Simulation summary

| Compound | Space group | Case | Method | Result |
|---|---|---|---|---|
| MnBi2S4 | - | sheet, +1% biaxial strain in its plane | revTPSS | largest spin moment on one atom 4.284 μB |
| ZnMnNa2Sb2 | No. 115 | +2% biaxial strain in the (001) plane | DFT (PBE) | largest spin moment on one atom 3.838 μB; energy relative to the unstrained cell 3.566 meV/atom; mean in-plane stress, positive in tension 1.166 GPa |